First-principles data

Calculations on CaMg2Ga2N4 (Cm, no. 8) with DFT-r2SCAN yield a cell volume per atom of 12.5 Å^3/atom.